DFT results

formula & symmetry & system & functional & remark & result & observed \\
\hline
AlBe2Si2N5 & P21 & - & HSE06 hybrid DFT & - & theoretical minimum direct energy gap 6.39 eV & - \\
Sn2Tl2S5 & C2/c & - & r²SCAN+rVV10 & - & total magnetic moment per atom 0.00 μB/atom & - \\
ε-triiron carbide & - & - & OFR2 & - & total magnetic moment per atom 1.54 μB/atom & Fe3C (cementite, Pnma): saturation moment per atom 1.2 μB (291 K, average per Fe atom at 18 C) \\
Y2I2Cl & C2/m & (20-1) surface plane & r²SCAN+rVV10 & - & surface energy per unit area 0.16 J m⁻² & - \\
In2PdCdTe4 & I-42m & - & r2SCAN meta-GGA & - & theoretical density 5.91 g cm⁻³; energy above the lowest-energy combination of other phases 105 meV per atom; atomisation energy per atom 2.78 eV atom⁻¹; N(E_F) 0.02 per eV per atom & - \\
Mn8Sb16O33 & P1 & - & r²SCAN+U & - & theoretical density 5.25 g cm⁻³; energy above the lowest-energy combination of other phases 31 meV per atom & - \\
Cu3Hf8Y2Ca3SrTe6 & I4/mmm & - & r2SCAN meta-GGA & - & theoretical density 7.80 g cm⁻³; energy above the lowest-energy combination of other phases 40 meV per atom; atomisation energy per atom 4.99 eV atom⁻¹; N(E_F) 0.37 per eV per atom & - \\
tetragonal lutetium digermanate & - & - & r2SCAN meta-GGA & - & energy above the lowest-energy combination of other phases 18 meV per atom & - \\
CrLi15O8 & Cm & - & r2SCAN meta-GGA & - & largest local moment 3.48 μB; magnetization 0.00 T; min(E_non-FM) − E_FM -2 meV per magnetic atom & - \\
PtPd2NaSi2 & Imm2 & helium at an interstitial site & r2SCAN meta-GGA & - & He-induced change in net cell magnetic moment (one atom added) 0.00 μB & - \\
Al2Ga2Cu6HfGe2 & Immm & - & DFT (PBEsol) & - & theoretical density 8.27 g cm⁻³; N(E_F) 0.26 per eV per atom & - \\
Os2Be2SiPH & P1 & - & r2SCAN meta-GGA & - & total magnetic moment per atom 0.00 μB/atom & - \\
ScGe & Cmcm & (010) surface & r2SCAN meta-GGA & - & adsorption energy of intact H2 (r²SCAN) -0.22 eV & - \\
α-germanium(IV) nitride & - & - & HSE06 hybrid DFT & - & theoretical bandgap energy 3.83 eV & - \\
Mo3Tl2O12 & R-3 & - & r²SCAN+U & - & shear modulus 9 GPa; Young's modulus E 24 GPa & - \\
Co2MoHfSi2 & Pmn21 & (120) surface plane & r2SCAN meta-GGA & on (120), next to Co, Hf, Mo and Si & N2 dissociation barrier starting from the gas-phase molecule at the r2SCAN level 0.02 eV; energy barrier for N2 dissociation from the molecularly adsorbed state (r²SCAN) 1.11 eV; N2 dissociation TS energy (r2SCAN) 0.02 eV; DFT-r2SCAN energy of side-by-side N2 dissociation products -1.16 eV & - \\